First-principles data

LC-ωPBE-D3(BJ)/SMD//B3LYP-D4 run on reaction Ge(GeH3)(OH)2-GeH3 + HF2⁻ (Ge-Ge cleavage, aqueous, Ge cluster model), associative attack at 1 molar etchant, with 4 more water molecules included explicitly (remark: this method missed its lab check) finished: Gibbs energy of the reactant complex relative to the separated reactants (25 °C) = 19.5 kJ/mol, Gibbs energy of the first transition state relative to the separated reactants (Ge-F forms, 25 °C) = 64.1 kJ/mol, Gibbs energy of the first intermediate relative to the separated reactants (adduct, 25 °C) = 38.8 kJ/mol, Gibbs energy of the second transition state relative to the separated reactants (Ge-Ge breaks and H transfer, 25 °C) = 128.1 kJ/mol, Gibbs energy of the second intermediate relative to the separated reactants (with the bond broken and a new group on the center, 25 °C) = 126.1 kJ/mol, Gibbs energy of the third transition state relative to the separated reactants (H transfer, 25 °C) = 128.7 kJ/mol
r2SCAN on HSE06 geometries run on zinc(II) oxide, Ir at the Zn position (IrZn), charge 0, spin 3/2, about C3v symmetry, nucleus: O with 3 Zn at 1.96 to 1.97 Å and 1 Ir at 2.13 Å, 2.13 Å from the atom with the most spin (remark: in a test radical the isotropic part was over 25% off the all-electron value) finished: isotropic ¹⁷O hyperfine coupling a = -20.4 MHz, axial ¹⁷O hyperfine coupling b (A∥ = a + 2b) = -3.03 MHz
harmonic transition-state theory on optB88-vdW//rev-vdW-DF2 run on reaction Sc(Me-amd)Cp2* → Sc(cyclo[CCHCHCHCH])(Me-amd)(Cp)* + H* on Al/Sc-terminated Al3Sc(111) precovered with 10.3 Sc per nm², 2.03 nm² cell, Me-amd: N,N'-dimethylacetamidinate (remark: the same calculation in rev-vdW-DF2 missed its lab check on clean surfaces' barriers; the program warned about an electronic state; an adsorbate's ring lies on the surface, and has nearly left its metal; an adsorbed state may be short-lived; it may split as it lands; the barrier may be far too high, as the path may not begin at the reactant's lowest pose; the surface itself rearranges; the barrier may be far too high, as the top wasn't joined to the reactant; no saddle, as the path falls straight to the products; may be too fast, as any rise to the separated fragments isn't counted) finished: log10 of the forward rate constant in s⁻¹ (200 °C) = 9.5, log10 of the forward rate constant in s⁻¹ (300 °C) = 9.9, log10 of the forward rate constant in s⁻¹ (400 °C) = 10.2
PBEsol on HSE06 geometries run on cubic yttria (space group No. 206), F-Ca pair (FO–CaY), charge -1, spin 1/2, on the Y site with 6 O at a mean 2.28 Å, about C1 symmetry, nucleus: Y with 5 O at 2.22 to 2.33 Å and 1 F at 2.42 Å, 4.0 Å from the atom with the most spin finished: net spin on the atom (in its Voronoi cell) = 0.122 electrons
DFT (PBEsol) run on polar orthorhombic (Pca21) Hf0.75Zr0.25O2 with Ca on 3.12% of the cation sites and compensating vacancies on 1.56% of the O sites, stress-free, one quasi-random Hf23Zr8CaO63 cell, single domain, axis 1 the long one and 3 along the polarization as counted from fluorite (remark: not checked against measurements) finished: piezoelectric constant d33 = -2.0 pm/V, piezoelectric constant d31 = -1.8 pm/V, piezoelectric constant d32 = -2.5 pm/V, piezoelectric constant d15 = -2.4 pm/V, piezoelectric constant d24 = 7.7 pm/V, piezoelectric constant d33,f of a clamped film (along c) = -3.39 pm/V
r2SCAN+rVV10 run on Ti(OiPr)4 adsorbed on hydroxylated rutile SnO2(110), with 4.7 terminal OH and 4.7 bridging OH per nm², coverage 0.58 × 10¹⁴ cm⁻², molecular state (remark: at best metastable, as a reacted form is lower in r2SCAN+rVV10) finished: shortest bond from adsorbate Ti to surface O = 2.23 Å, shortest hydrogen bond (O-H···O, from the surface's H to the acceptor) = 1.40 Å, largest change in Ti-O bond length on adsorption = 0.103 Å, largest change in C-O bond length on adsorption = 0.028 Å
r2SCAN+rVV10 run on freestanding monolayer h-BN with Y substituted at the B site (remark: the electrons may not be bound; such values missed their lab check) finished: transition level above valence band (0/-1) = 4.20 eV, transition level relative to the vacuum level (0/-1) = -1.84 eV
RPBE ΔSCF on r2SCAN+rVV10 geometries run on clean Pd(111), C atom (in C6H18N3Ti; bonded to 3 H and N; one of 6 alike) of the adsorbed product of the step Ti(NMe2)4 → Ti(NMe2)3* + NMe2*, coverage = 0.95/nm2 (remark: not checked against measurements; the product may have lower forms) finished: core-level C 1s binding-energy shift (relative to C bonded to 3 H and N in gaseous Ti(NMe2)4, a mean over 8 such atoms, after adding the adsorbate-free surface's work function) = -0.44 eV
DD-PBE0 on HSE06 geometries run on aluminum nitride, Sr at the Al position (SrAl), net charge +2, electron spin 3/2, roughly Cs local symmetry (remark: the ground state is unsure) finished: net spin on all the Al atoms = -0.01 electrons, net spin on all the N atoms = 2.86 electrons, net spin on all the Sr atoms = 0.15 electrons
DFT (r2SCAN) run on low-density non-crystalline InGaZnO4 (mass density 5.24 g/cm³), Ga atom (bonded to 5 O; 3.66 Å from the defect) at an O vacancy holding one H (charge -1; as H on metal; the missing O was bonded to 2 In and 1 Zn; nearest metals In at 1.5 Å, In at 1.8 Å, Zn at 2.1 Å, Ga at 3.3 Å and Zn at 3.5 Å) (remark: such values missed their lab check; a learned potential made the glass; it may ionize in a larger cell; metals trap two of the electrons, and in HSE06 such forms are almost never as stable as charge +1) finished: quadrupole coupling C_Q of ⁷¹Ga = 13.8 MHz, field-gradient asymmetry η = 0.82
r2SCAN on PBEsol geometries run on ruthenium metal (space group No. 194), random substitution of ruthenium by molybdenum, 6.2 for every 100 atomic sites of the perfect crystal finished: density of states at the Fermi level = 0.74 states/(eV atom)
B2GP-PLYP-D3(BJ)//ωB97X-D3(BJ) run on gas-phase ion-pair formation e⁻ + IrCp(vtms) → Ir(vtms)⁺ (rearranged) + Cp⁻ + e⁻, vtms: vinyltrimethylsilane (remark: not checked against measurements) finished: thermochemical threshold energy at 0 K = 8.36 eV